Simulation summary

compound & space group & method & vib. free energy (50 K) [meV per atom] & vib. free energy (100 K) [meV per atom] & vib. free energy (200 K) [meV per atom] & vib. free energy (298 K) [meV per atom] & vib. free energy (600 K) [meV per atom] & vib. free energy (1000 K) [meV per atom] \\
\hline
monoclinic Na4Li5B3O9 & C2/c & r2SCAN & 87 & 86 & 78 & 64 & -11 & -163 \\
BeSeO3·H2O & P212121 & r2SCAN & 142 & 140 & 134 & 122 & 59 & -72 \\
orthorhombic NdOF & Pnma & r2SCAN & 49 & 47 & 34 & 13 & -93 & -291 \\
orthorhombic AlBiSr2Se5 & Cmc21 & r²SCAN+rVV10 & 25 & 19 & -6 & -42 & -196 & -460 \\